Cu2O(100) surface bearing 5.6 bridging OH groups per nm², representing the native oxide of copper, (1,3-cyclohexadiene)(p-cymene)ruthenium adsorbed, surface cell area 1.43 nm² / transition-state theory on r2SCAN+rVV10 (remark: not checked against measurements; crowded by its periodic images) / activation energy for molecular desorption from the Arrhenius equation at 250 °C 1.20 eV / log10 of the prefactor of molecular desorption in s⁻¹ at 250 °C 18.2 / lg(k_des/s⁻¹), molecular desorption, T = 150 °C 3.9 / lg(k_des/s⁻¹), molecular desorption, T = 250 °C 6.7 / lg(k_des/s⁻¹), molecular desorption, T = 350 °C 8.5 / lg(k_des/s⁻¹), molecular desorption, T = 450 °C 9.8
single Ni atom on freestanding graphene with a V3 defect, relaxed adsorption geometry / r2SCAN+rVV10 (remark: this method missed its lab check) / distance of the atom from the monolayer mid-plane 0.00 Å
HF on bare alpha-Al2O3(0001), coverage 0.73 per nm², reacted: split into F (on Al) and H (on O), 1 F-H bond opened / r2SCAN+rVV10 / net Bader charge on the adsorbate's original atoms -0.26 e / change in vacuum level on adsorption 0.62 eV
methylated amorphous SiO2 (a model of SiOCH), with 2.8 Si-CH3 and 1.4 OH per nm², carrying the product of O-H* + Ru(PhEt)(Et-chd) → O-Ru(PhEt)(Et-chd·H)*, reaction Ru(PhEt)(Et-chd·H)* + H2 → RuH(PhEt)(Et-chd·H)* + H* (with that H on an atom that held the fragment), 1.45 nm² supercell, gas pressure 10 Pa / transition-state theory on rev-vdW-DF2//r2SCAN+rVV10 (remark: not checked against measurements; a lower path may exist; one patch of a glass that a learned potential made; the slab may have a lower form) / decadic logarithm of the rate coefficient in s⁻¹ for reaction out of the adsorbed state at 250 °C -1.4
zinc-blende BP (F-43m), La on B's site, neutral, La relaxed off the site, 1e20 defects/cm³ / PBEsol (partly with r2SCAN force constants) + T-matrix and Boltzmann transport (remark: the same calculation in r2SCAN missed its lab check; from a small supercell, whose images affect the defect strongly; the force constants are rough) / lattice thermal conductivity reduction at 300 K 82 % / added lattice thermal resistivity Δ(1/κL) at 300 K 9.5 m K/kW
amorphous In-Ga-Zn oxide (In:Ga:Zn = 3:1:1), O atom (bonded to 2 In and 3 Zn; to 2 In and 2 Zn without the defect; 2.66 Å from the defect) at interstitial H (charge -1; as H on metal; nearest metals In at 1.8 Å, Zn at 1.9 Å, Ga at 2.7 Å, In at 2.9 Å and In at 3.3 Å) / HSE06 on r2SCAN geometries (remark: such values missed their lab check; a learned potential made the glass; usually not the lowest form at this charge) / electric quadrupole coupling constant C_Q of the O-17 nucleus 2.61 MHz
amorphous oxide with a metal composition of In:Ga:Zn = 1:2:1, Zn atom (bonded to 4 O; 3.69 Å from the defect) at an O vacancy (charge +2; the missing O was bonded to 2 Ga and 1 Zn; nearest metals Zn at 2.2 Å, Ga at 2.3 Å, Ga at 2.3 Å, Ga at 3.0 Å and Ga at 3.2 Å) / r2SCAN (remark: not checked against measurements; a learned potential made the glass; without the cell's charged background, about 0.2 eV higher per unit of positive charge; with the core hole its sign may differ) / Zn 1s binding energy shift without final-state effects, relative to the Zn average in the defect-free film -0.14 eV / Zn 1s binding energy shift without final-state effects, relative to the same atom in the absence of the defect 0.05 eV
ruthenium aluminide (Pm-3m), isolated 1.12 nm thick (111) slab, 13 atomic planes, Al termination on each side, ordered H adsorption on the top surface at 6.5 atoms nm⁻², [10-1] transport at 300 K / r2SCAN (remark: not checked against measurements) / ballistic-limit G/W 11.6 G₀/nm / conductance per unit cross-section in the ballistic limit 0.806 ×10¹⁵ S/m² / ballistic conductance per unit area relative to bulk 0.592 / σ/σ_bulk in the constant relaxation time approximation with τ = τ_bulk 0.339 / ballistic conductance ratio G/G_clean (same crystallographic direction) 1.08
amorphous oxide with a metal composition of In:Ga:Zn = 10:1:1, In atom (bonded to 7 O at 2.16 to 2.42 Å), no defects, quench #2 / r2SCAN with semicore states (remark: such values missed their lab check, which had only other elements; a learned potential made the glass) / quadrupole coupling constant C_Q of ¹¹⁵In -139 MHz
cubic strontium titanate (Pm-3m), Ta atom occupying a Ti lattice site (Ta(Ti)) / DD-RSH-CAM (remark: a further charge may be stable; this method missed its lab check) / most positive stable charge state 1 e / lowest stable charge state 0.00 e
gaseous Pt(CO)2(CNMe), name: dicarbonyl(methyl isocyanide)platinum / ωB97M-V//ωB97X-D3(BJ) / r.m.s. radius of the orbital that loses an electron on vertical ionisation 1.8 Å
amorphous InGaZnO4 of low density (5.53 g/cm³), Zn atom (bonded to 4 O; 3.09 Å from the defect) at interstitial H (charge -1; as H on metal; nearest metals Ga at 1.6 Å, Zn at 2.0 Å, Ga at 2.6 Å, Zn at 3.1 Å and In at 3.2 Å) / r2SCAN (remark: such values missed their lab check; a learned potential made the glass; usually not the lowest form at this charge) / C_Q (e²qQ/h) of ⁶⁷Zn 18.8 MHz / EFG asymmetry parameter η 0.65